When Al-terminated D023 Al3Zr(101) with a flat, clean surface (cut with its top layer 0.49 Å above the next (Al) layer, termination variant 2, primitive surface cell) is calculated with r2SCAN (remark: not checked against measurements), the interband reflection probability of electrons is 0.35.